DFT results

r²SCAN gives interstitial Mn at the 90° Shockley partial in Si (Fd-3m) (Burgers vector 1/6⟨112⟩, line along ⟨110⟩, glide plane (111), core structure: glide set, with the double-period reconstruction, one defect per 15.4 Å of line) (remark: not checked against measurements) a transition level above the bulk valence band (+1/0, at the core) of 0.54 eV, a transition level above the bulk valence band (+2/+1, in the bulk) of 0.04 eV and a transition level above the bulk valence band (+1/0, in the bulk) of 0.47 eV.
r²SCAN gives B interstitial at the Si-core 90° basal Shockley partial dislocation in SiC (P6₃mc, No. 186) (4H polytype, Burgers vector 1/3⟨1-100⟩, line along ⟨11-20⟩, glide plane (0001), core structure: glide set, with the double-period reconstruction, one defect per 12.3 Å of line) (remark: not checked against measurements) a transition level above the bulk valence band (+1/0, at the core) of 1.33 eV, a transition level above the bulk valence band (0/-1, at the core) of 2.21 eV, a transition level above the bulk valence band (+3/+2, in the bulk) of 0.56 eV, a transition level above the bulk valence band (+2/+1, in the bulk) of 1.12 eV and a transition level above the bulk valence band (+1/-1, in the bulk) of 2.16 eV.